Computed values

Formula, Symmetry, Theory, Remark, ΔHf [eV/atom]
Sc6PtAuIn4, I4/mmm, DFT-PBEsol, -, -0.67
Be2BiGe2P3, C2, DFT-PBEsol, -, -0.09
As3PRh6, Fmm2, DFT (r2SCAN), -, -0.56
Ag2BGaS4, I-4, DFT (LDA), -, -0.51
NaRb5S2Te, P4/mmm, hybrid DFT (HSE06), -, -1.03
Au2HgSSe3Si, Cm, TPSS, doubtful: it includes the strain energy of another functional's geometry, -0.12
MgN4WZn2, I-42m, DFT (LDA), doubtful: it includes the strain energy of another functional's geometry, -0.71
AgAlNiZr, P-3m1, DFT-PBEsol, -, -0.41
CaWS4, I41/a, PET-OMat-S (machine-learned potential), -, -0.91
Zr2FeZn3, R-3m, optB86b-vdW, doubtful: it includes the strain energy of another functional's geometry, -0.23
SeSnSr2Te3, Ama2, DFT-PBEsol, -, -1.10
Ni2SiSr, Pmmn, DFT-PBEsol, -, -0.53
Bi2Cd2Sr, P-3m1, r²SCAN+SOC, -, -0.48
Mn3Pt, P6_3/mmc, rev-vdW-DF2, doubtful: it includes the strain energy of another functional's geometry, -0.23
Cl6InScTl2, R3, AM05, -, -1.51
Cu2LaP2, I4/mmm, MS-B86bl, -, -0.74
BaGa2SSeTe2, Ama2, r²SCAN+D3(BJ)-ATM, doubtful: it includes the strain energy of another functional's geometry, -1.12
C2GaTi3 MAX phase, -, PET-OMAD-S (machine-learned potential), -, -0.89
BeBi4CdGe2, I-4, hybrid DFT (HSE06), -, 0.19
V5Pt, Cmmm, DFT-PBEsol, -, -0.27
S2Sb, C2/m, r²SCAN+rVV10, doubtful: it includes the strain energy of another functional's geometry, -0.31
BrIIn2Te2, Cm, DFT (LDA), -, -0.62
IrNbPb, F-43m, hybrid DFT (HSE06), doubtful: it includes the strain energy of another functional's geometry, -0.36
As2CaMgSr, Cmc2_1, optB88-vdW, -, -1.26